* aqueous Si–O scission in a Si(OH)2F-OSi(OH)3 cluster used to model SiO2 (H2O as the attacking species, H2PO4⁻ as the assisting anion), plus 3 explicit H2O, etchant conc. 1 M, proceeding associatively: r2SCAN-D4/SMD//B3LYP-D4 (remark: this method missed its lab check) G_rel of the reactant complex (RC) at 25 °C, with the infinitely separated reactants set to zero -30.4 kJ mol⁻¹, G(TS1) − G(separated reactants) for Si–O formation at 25 °C 15.8 kJ mol⁻¹, free-energy difference at 25 °C (first intermediate, an adduct, minus separated reactants) 5.4 kJ mol⁻¹, ΔG of the second intermediate vs. separated reactants (adduct, 25 °C) 16.1 kJ mol⁻¹, G(TS3, H transfer) − G(isolated reactants) at 25 °C 29.0 kJ mol⁻¹, free energy of adduct intermediate IM3 with respect to the isolated reactants at 25 °C 28.6 kJ mol⁻¹
* germanium Ge-Ge bond oxidation (aqueous, oxidizer H2O2, cluster model GeH(GeH3)2-GeH3), oxidation in a single elementary step, 1 molar etchant, 3 more waters included explicitly: ωB97M-V/SMD//B3LYP-D4 (remark: this method missed its lab check) G_rel of the reactant complex (RC) at 25 °C, with the infinitely separated reactants set to zero 25.9 kJ mol⁻¹, G_rel of the product complex (25 °C, reference: infinitely separated reactants) -322.6 kJ mol⁻¹
* the aqueous oxidation of the Si-Si bond of SiH3-SiH3 (a cluster model of silicon) by H2O2 with HF, 3 further explicit waters, etchant at 1 mol/L, its parts already together, one-step oxidation: r2SCAN-D4/SMD//B3LYP-D4 (remark: this method missed its lab check) G_rel of the reactant complex (RC) at 25 °C, with the infinitely separated reactants set to zero 27.9 kJ mol⁻¹, Gibbs energy of the transition state relative to the separated reactants (2 Si-O bonds form, Si-Si breaks, O-O breaks and 4 H transfers, 25 °C) 85.9 kJ/mol, G_rel of the product complex (25 °C, reference: infinitely separated reactants) -468.8 kJ mol⁻¹
* aqueous oxidation of the Si-Si bond of Si(OH)-Si across the dimer of a nine-atom cage cut from Si(100) and capped with H (a cluster model of silicon) by HO2⁻, stepwise oxidative pathway, 1 M etchant, 3 added explicit waters: ωB97M-V/SMD//B3LYP-D4 (remark: this method missed its lab check) G_rel of the reactant complex (RC) at 25 °C, with the infinitely separated reactants set to zero -20.5 kJ mol⁻¹, G(TS1) − G(separated reactants) for Si–O formation at 25 °C 13.3 kJ mol⁻¹, free energy of the adduct intermediate relative to the isolated reactants at 25 °C -8.1 kJ mol⁻¹, relative Gibbs energy of TS2 at 25 °C (forming Si-O, breaking Si-Si and O-O, transferring H, separated reactants = 0) 10.3 kJ mol⁻¹, G_rel of the product complex (25 °C, reference: infinitely separated reactants) -514.0 kJ mol⁻¹
* aqueous hydrolysis of the silicon–nitrogen bond by H2O in silicon nitride modeled as the Si(NHSiH3)2(NH2)-NH2 cluster, microsolvated by 3 additional waters, in pure water, associative channel: ωB97M-V/SMD//B3LYP-D4 (remark: this method missed its lab check) G_rel of the reactant complex (RC) at 25 °C, with the infinitely separated reactants set to zero 16.2 kJ mol⁻¹, G(TS1) − G(separated reactants) for Si–O formation at 25 °C 81.8 kJ mol⁻¹, free energy of the adduct intermediate relative to the isolated reactants at 25 °C -6.7 kJ mol⁻¹, relative free energy of TS2 at 25 °C (Si-N cleavage, separated reactants taken as zero) -3.2 kJ mol⁻¹, G_rel of the product complex (25 °C, reference: infinitely separated reactants) -35.5 kJ mol⁻¹
* H3PO4-mediated Mo–O bond scission in the MoO3 model cluster MoO2(OH)-OMoO2OH in water, 3 additional explicit H₂O, etchant at 1 mol L⁻¹, path starting with binding of the new group at the metal center: ωB97M-V/SMD//B3LYP-D4 (remark: this method missed its lab check; includes the metal's uptake of water; the metal may hold too few waters; forms with a further bridge, which can be much lower, were left out) G_rel of the reactant complex (RC) at 25 °C, with the infinitely separated reactants set to zero 10.6 kJ mol⁻¹, G(TS1) − G(separated reactants) for Mo–O formation at 25 °C 28.0 kJ mol⁻¹, Gibbs free energy of the intermediate (bond intact, new non-water ligand on the metal) relative to the separated reactants at 25 °C 18.1 kJ mol⁻¹, relative free energy of TS2 at 25 °C (Mo-O cleavage, separated reactants taken as zero) 29.2 kJ mol⁻¹, G_rel of the product complex (25 °C, reference: infinitely separated reactants) 18.5 kJ mol⁻¹
* cleavage of the Hf–O bond by aqueous HF2⁻ in the Hf(OH)3-OHf(OH)3 cluster model of HfO2, no further explicit waters, etchant at 1 mol/L, a path on which the metal first binds the new group: PBE0-D3(BJ)/SMD//B3LYP-D4 (remark: this method missed its lab check; includes the metal's uptake of water; the metal may hold too few waters; with so few waters the separated reactants lie too high, so the etchant seems too reactive; forms with a further bridge, which can be much lower, were left out) G_rel of the reactant complex (RC) at 25 °C, with the infinitely separated reactants set to zero 2.5 kJ mol⁻¹, Gibbs free energy of the first intermediate (bond intact, new non-water ligand on the metal) relative to the separated reactants at 25 °C -47.9 kJ mol⁻¹, free energy of the second transition state (formation of the Hf–F bond) relative to the isolated reactants at 25 °C -22.0 kJ mol⁻¹, Gibbs free energy of the second intermediate (bond intact, new non-water ligand on the metal) relative to the separated reactants at 25 °C -90.2 kJ mol⁻¹, G(TS3, H transfer) − G(isolated reactants) at 25 °C -31.2 kJ mol⁻¹, TS4 Gibbs energy ΔG referenced to the separate reactants at 25 °C (Hf–O bond rupture) -46.8 kJ mol⁻¹
* Ga–As bond oxidation in Ga(OH)2(H2O)-AsH2 (GaAs cluster model) by aqueous H2O2, 1 further explicit water, etchant at 1 mol/L, multistep oxidation: LC-ωPBE-D3(BJ)/SMD//B3LYP-D4 (remark: this method missed its lab check; includes the metal's uptake of water; the metal may hold too few waters) G_rel of the reactant complex (RC) at 25 °C, with the infinitely separated reactants set to zero 9.0 kJ mol⁻¹, Gibbs energy of the first transition state relative to the separated reactants (As-O forms, O-O breaks and 2 H transfers, 25 °C) 133.9 kJ/mol, Gibbs energy of the intermediate relative to the separated reactants (with the bond whole and no new group other than water on the metal after the oxidant has split, 25 °C) -286.7 kJ/mol, G_rel of the product complex (25 °C, reference: infinitely separated reactants) -309.8 kJ mol⁻¹
* HF-promoted Si–N hydrolysis of the silicon nitride model cluster Si(OH)3-NHSiH3 in water, plus 3 explicit H2O, etchant conc. 1 M, proceeding associatively: ωB97M-V/C-PCM//B3LYP-D4 (remark: this method missed its lab check) G_rel of the reactant complex (RC) at 25 °C, with the infinitely separated reactants set to zero 31.2 kJ mol⁻¹, G(TS1) − G(separated reactants) for Si–O formation at 25 °C 49.5 kJ mol⁻¹, free energy of the adduct intermediate relative to the isolated reactants at 25 °C 31.3 kJ mol⁻¹, G_rel of the product complex (25 °C, reference: infinitely separated reactants) -19.5 kJ mol⁻¹
* cleavage of the In–N bond by aqueous OH⁻ in the In(OH)F(H2O)-NHIn(OH)2(H2O) cluster model of InN, hydrolysis reaction, 3 additional explicit waters, etchant concentration 1 mol/L: r2SCAN-D4/SMD//B3LYP-D4 (remark: this method missed its lab check; includes the metal's uptake of water; the metal may hold too few waters; forms with a further bridge, which can be much lower, were left out) G_rel of the reactant complex (RC) at 25 °C, with the infinitely separated reactants set to zero -57.8 kJ mol⁻¹, Gibbs energy of the activated complex for indium–nitrogen bond rupture minus that of the isolated reactants at 25 °C -3.7 kJ mol⁻¹, G_rel of the product complex (25 °C, reference: infinitely separated reactants) -41.3 kJ mol⁻¹
* HCl-mediated Ga–P bond scission in the GaP model cluster GaCl2(H2O)-PH2 in water, 3 additional explicit water molecules, 1 M preassociated etchant, incoming ligand binds to the metal first: ωB97M-V/C-PCM//B3LYP-D4 (remark: this method missed its lab check; includes the metal's uptake of water; the metal may hold too few waters) G_rel of the reactant complex (RC) at 25 °C, with the infinitely separated reactants set to zero 7.3 kJ mol⁻¹, G(TS1) − G(separated reactants) for H transfer at 25 °C 35.0 kJ mol⁻¹, Gibbs energy of the first intermediate relative to the separated reactants (with the bond whole and no new group other than water on the metal, 25 °C) 4.0 kJ/mol, free energy of the second transition state (formation of the Ga–Cl bond) relative to the isolated reactants at 25 °C 18.7 kJ mol⁻¹, Gibbs free energy of the second intermediate (bond intact, new non-water ligand on the metal) relative to the separated reactants at 25 °C -31.6 kJ mol⁻¹, G_rel of the product complex (25 °C, reference: infinitely separated reactants) -45.4 kJ mol⁻¹
* the aqueous cleavage of the Si-O bond of Si(OSiH3)(OH)2-OSiH3 (a cluster model of SiO2) by H3PO4, 3 further explicit waters, etchant at 1 mol/L, associative path: r2SCAN-D4/SMD//B3LYP-D4 (remark: this method missed its lab check) G_rel of the reactant complex (RC) at 25 °C, with the infinitely separated reactants set to zero 12.5 kJ mol⁻¹, free-energy difference at 25 °C (first intermediate, an adduct, minus separated reactants) 44.7 kJ mol⁻¹, ΔG‡(TS2, H transfer) measured from the separated reactants at 25 °C 57.6 kJ mol⁻¹, ΔG of the second intermediate vs. separated reactants (adduct, 25 °C) 61.3 kJ mol⁻¹, G_rel of the product complex (25 °C, reference: infinitely separated reactants) 19.3 kJ mol⁻¹
* the aqueous cleavage of the Si-As bond of SiH2(OH)-AsH2 (a cluster model of arsenic-doped silicon) by HF, 3 further explicit waters, etchant at 1 mol/L, associative path: ωB97M-V/C-PCM//B3LYP-D4 (remark: this method missed its lab check) G_rel of the reactant complex (RC) at 25 °C, with the infinitely separated reactants set to zero 26.6 kJ mol⁻¹, ΔG_TS1 vs. isolated reactants (Si–F bond making plus 2 H transfers, T = 25 °C) 60.7 kJ mol⁻¹, free energy of the adduct intermediate relative to the isolated reactants at 25 °C 50.6 kJ mol⁻¹, G(TS2) − ΣG(isolated reactants) for Si–As bond breaking with 2 H transfers at 25 °C 57.9 kJ mol⁻¹, G_rel of the product complex (25 °C, reference: infinitely separated reactants) -67.3 kJ mol⁻¹
* the aqueous cleavage of the Si-Ge bond of SiH2(OH)-Ge(GeH3)3 (a cluster model of SiGe) by F⁻, 3 further explicit waters, etchant at 1 mol/L, associative path: PBE0-D3(BJ)/SMD//B3LYP-D4 (remark: this method missed its lab check) G_rel of the reactant complex (RC) at 25 °C, with the infinitely separated reactants set to zero 19.7 kJ mol⁻¹, G(TS1) − G(separated reactants) for Si–F formation at 25 °C 52.6 kJ mol⁻¹, free-energy difference at 25 °C (first intermediate, an adduct, minus separated reactants) 26.8 kJ mol⁻¹, relative free energy of TS2 at 25 °C (Si-Ge cleavage, separated reactants taken as zero) 26.4 kJ mol⁻¹, free energy of intermediate 2, with the bond cleaved and a new group on the centre, relative to the isolated reactants at 25 °C 11.4 kJ mol⁻¹, G(TS3, H transfer) − G(isolated reactants) at 25 °C 25.5 kJ mol⁻¹
* Si–Si bond cleavage by water in the Si cluster model Si(SiH3)2F-SiH3 in the aqueous phase, microsolvated by 3 additional waters, in pure water, associative channel: ωB97M-V/SMD//B3LYP-D4 (remark: this method missed its lab check) G_rel of the reactant complex (RC) at 25 °C, with the infinitely separated reactants set to zero 14.5 kJ mol⁻¹, free energy of the adduct intermediate relative to the isolated reactants at 25 °C 74.3 kJ mol⁻¹, G(TS2) − G(separated reactants) for Si–Si breaking with 2 H transfers at 25 °C 101.9 kJ mol⁻¹, G_rel of the product complex (25 °C, reference: infinitely separated reactants) -74.4 kJ mol⁻¹
* splitting of Si(OSiH3)(OH)2-OSiH3 (model cluster for SiO2) at its Si–O bond by the OH⁻ anion together with the N(CH3)4⁺ cation in aqueous medium, associative reaction path, 1 M etchant as a preformed complex, 3 added explicit waters: ωB97M-V/SMD//B3LYP-D4 (remark: this method missed its lab check) G_rel of the reactant complex (RC) at 25 °C, with the infinitely separated reactants set to zero -27.2 kJ mol⁻¹, ΔG_TS1 referenced to the separate reactants (Si–O bond making and H transfer, T = 25 °C) 30.3 kJ mol⁻¹, free energy of the adduct intermediate relative to the isolated reactants at 25 °C -4.4 kJ mol⁻¹, relative free energy of TS2 at 25 °C (Si-O cleavage, separated reactants taken as zero) 20.3 kJ mol⁻¹, G_rel of the product complex (25 °C, reference: infinitely separated reactants) -20.5 kJ mol⁻¹
* SiON wet-etch step in which F⁻ cleaves the Si-O bond of the model cluster Si(NH2)3-OSiH3 in water, plus 3 explicit H2O, etchant conc. 1 M, proceeding associatively: LC-ωPBE-D3(BJ)/SMD//B3LYP-D4 (remark: this method missed its lab check) G_rel of the reactant complex (RC) at 25 °C, with the infinitely separated reactants set to zero 36.1 kJ mol⁻¹, G(TS1) − G(separated reactants) for Si–F formation at 25 °C 58.8 kJ mol⁻¹, free energy of the adduct intermediate relative to the isolated reactants at 25 °C 34.9 kJ mol⁻¹, relative free energy of TS2 at 25 °C (Si-O cleavage, separated reactants taken as zero) 77.6 kJ mol⁻¹, G_rel of the product complex (25 °C, reference: infinitely separated reactants) 17.1 kJ mol⁻¹
* Si-Si scission by HF(aq) (Si model cluster: SiH(SiH3)(OH)-SiH3), plus 3 explicit H2O, etchant conc. 1 M, proceeding associatively: LC-ωPBE-D3(BJ)/SMD//B3LYP-D4 (remark: this method missed its lab check) G_rel of the reactant complex (RC) at 25 °C, with the infinitely separated reactants set to zero 19.7 kJ mol⁻¹, free energy of the adduct intermediate relative to the isolated reactants at 25 °C 60.3 kJ mol⁻¹, G(TS2) − G(separated reactants) for Si–Si breaking with 2 H transfers at 25 °C 102.6 kJ mol⁻¹, G_rel of the product complex (25 °C, reference: infinitely separated reactants) -81.9 kJ mol⁻¹
* Si–Ge bond oxidation by peracetic acid in water (SiH2(OH)–Ge(SiH3)3 cluster model of SiGe), stepwise oxidative pathway, 1 M etchant, 3 added explicit waters: r2SCAN-D4/SMD//B3LYP-D4 (remark: this method missed its lab check) G_rel of the reactant complex (RC) at 25 °C, with the infinitely separated reactants set to zero 14.1 kJ mol⁻¹, free energy of the adduct intermediate relative to the isolated reactants at 25 °C 48.3 kJ mol⁻¹, Gibbs free energy of TS2 (Ge–O bond formation, Si–Ge and O–O bond cleavage) relative to the separated reactants at 25 °C 39.4 kJ mol⁻¹, G_rel of the product complex (25 °C, reference: infinitely separated reactants) -406.2 kJ mol⁻¹
* the aqueous cleavage of the Si-O bond of Si(NH2)3-OSiH3 (a cluster model of silicon oxynitride) by H3PO4, 3 further explicit waters, etchant at 1 mol/L, associative path: ωB97M-V/SMD//B3LYP-D4 (remark: this method missed its lab check) G_rel of the reactant complex (RC) at 25 °C, with the infinitely separated reactants set to zero -8.1 kJ mol⁻¹, G(TS1) − G(separated reactants) for Si–O formation at 25 °C 5.8 kJ mol⁻¹, free-energy difference at 25 °C (first intermediate, an adduct, minus separated reactants) -25.1 kJ mol⁻¹, ΔG of the second intermediate vs. separated reactants (adduct, 25 °C) 16.1 kJ mol⁻¹, ΔG‡ for Si-O bond cleavage via TS3 measured from the separated reactants at 25 °C 23.4 kJ mol⁻¹, G_rel of the product complex (25 °C, reference: infinitely separated reactants) -10.6 kJ mol⁻¹
* peracetic acid oxidation of the Si-H bond of SiH3-H in water, oxidation in a single elementary step, 1 molar etchant, 3 more waters included explicitly: r2SCAN-D4/SMD//B3LYP-D4 (remark: this method missed its lab check) G_rel of the reactant complex (RC) at 25 °C, with the infinitely separated reactants set to zero 22.5 kJ mol⁻¹, Gibbs energy of the transition state relative to the separated reactants (Si-O forms, H-O forms, Si-H breaks, O-O breaks and H transfer, 25 °C) 91.4 kJ/mol, G_rel of the product complex (25 °C, reference: infinitely separated reactants) -393.1 kJ mol⁻¹
* the aqueous cleavage of the Si-N bond of SiCl(OH)2-NHSiH3 (a cluster model of nitride with leftover Cl) by H3PO4, 3 further explicit waters, etchant at 1 mol/L, associative path: PBE0-D3(BJ)/SMD//B3LYP-D4 (remark: this method missed its lab check) G_rel of the reactant complex (RC) at 25 °C, with the infinitely separated reactants set to zero 11.9 kJ mol⁻¹, G(TS1) − G(separated reactants) for Si–O formation at 25 °C 40.8 kJ mol⁻¹, free-energy difference at 25 °C (first intermediate, an adduct, minus separated reactants) 11.2 kJ mol⁻¹, Gibbs free energy of TS2 (2 H transfers) relative to the separated reactants at 25 °C 16.2 kJ mol⁻¹, ΔG of the second intermediate vs. separated reactants (adduct, 25 °C) 3.0 kJ mol⁻¹, ΔG‡ for Si-N bond cleavage via TS3 measured from the separated reactants at 25 °C 23.1 kJ mol⁻¹
* aqueous hydrolysis of the silicon–nitrogen bond by H2O in silicon nitride modeled as the Si(NHSiH3)(NH2)2-NHSiH3 cluster, microsolvated by 3 additional waters, in pure water, associative channel: LC-ωPBE-D3(BJ)/SMD//B3LYP-D4 (remark: this method missed its lab check) G_rel of the reactant complex (RC) at 25 °C, with the infinitely separated reactants set to zero 13.4 kJ mol⁻¹, G(TS1) − G(separated reactants) for Si–O formation at 25 °C 76.9 kJ mol⁻¹, free-energy difference at 25 °C (first intermediate, an adduct, minus separated reactants) -7.3 kJ mol⁻¹, ΔG‡(TS2, H transfer) measured from the separated reactants at 25 °C 34.0 kJ mol⁻¹, ΔG of the second intermediate vs. separated reactants (adduct, 25 °C) 28.7 kJ mol⁻¹, free energy of adduct intermediate IM3 with respect to the isolated reactants at 25 °C 10.0 kJ mol⁻¹
* the aqueous cleavage of the Si-O bond of Si(CH2Cl)(OH)2-OSiH3 (a cluster model of a low-k film or a silane's monolayer) by acid hydrolysis with H3O⁺, 3 further explicit waters, etchant at 1 mol/L, associative path: ωB97M-V/SMD//B3LYP-D4 (remark: this method missed its lab check; probably too high, as the hydronium must stay beside the bond) G_rel of the reactant complex (RC) at 25 °C, with the infinitely separated reactants set to zero 35.6 kJ mol⁻¹, free energy of the adduct intermediate relative to the isolated reactants at 25 °C 87.2 kJ mol⁻¹, ΔG‡ of the second TS (Si–O scission with H transfer, 25 °C) measured from the separated reactants 93.6 kJ mol⁻¹, G_rel of the product complex (25 °C, reference: infinitely separated reactants) 55.5 kJ mol⁻¹